{"formula": "YSc₃B₈ (yttrium scandium boride)", "sg": "P6/mmm", "xc": "DFT-LDA", "remark": "doubtful: it includes the strain energy of another functional's geometry", "ΔH_mix relative to ScB₂ (P6/mmm) and YB₂ (P6/mmm) [meV per atom]": 25.05}